BaMgAu2Al2 [P-3m1, trigonal] | r²SCAN | modulus of elasticity in shear 33.3 GPa | elastic modulus 85.3 GPa | ν 0.28 | volumetric mass density 7.27 g/cm^3 | bulk modulus of elasticity 63.9 GPa | universal anisotropy 0.53
ScHfWO6 [P42nm, tetragonal] | r2SCAN+U | modulus of elasticity in shear 100 GPa | elastic modulus 261 GPa | ν 0.30 | volumetric mass density 7.75 g/cm^3 | bulk modulus of elasticity 219 GPa | universal anisotropy 1.3
Y3MgRh4 [R-3m] | r²SCAN | modulus of elasticity in shear 44.5 GPa | elastic modulus 119 GPa | ν 0.33 | volumetric mass density 7.80 g/cm^3 | bulk modulus of elasticity 117 GPa | universal anisotropy 0.02
ZrMnSi2 [Pbam, orthorhombic] | r²SCAN | modulus of elasticity in shear 107 GPa | elastic modulus 255 GPa | ν 0.19 | volumetric mass density 5.65 g/cm^3 | bulk modulus of elasticity 135 GPa | universal anisotropy 0.06